Computed values

Compound & Space group & Theory & Remark & Result & expt. \\
\hline
Bi1 Br6 Cs2 Ga1 & Fm$\bar{3}$m & DFT-HSE06 & - & computed least direct gap 1.19 eV & - \\
Na2 Pb2 S3 & I2$_{1}$3 & DFT-HSE06 & - & computed least direct gap 1.93 eV & - \\
Ge1 Pt1 S1 & R3 & DFT-r2SCAN & - & computed least direct gap 1.65 eV & - \\
Pr2CoAlO6 & R-3 & DFT-r2SCAN & 4f levels left out & computed least direct gap 1.84 eV & - \\
O6 Rh2 Sb1 Tl1 & P6$_{3}$/m & DFT-HSE06 & - & computed least direct gap 3.50 eV & - \\
Cs2 O11 V4 & Pmm2 & r²SCAN+rVV10 & - & computed least direct gap 2.70 eV & - \\
K1 N5 Ta2 Th1 & P4/mmm & DFT-HSE06 & - & computed least direct gap 0.68 eV & - \\
brookite titanium dioxide & Pbca & r²SCANh & - & computed least direct gap 3.61 eV; density 4.16 g/cm³; energy above competing phases 6 meV/atom & band gap 3.2 eV (brookite), density 4.14 g/cm³ (brookite, specific gravity of mineral) \\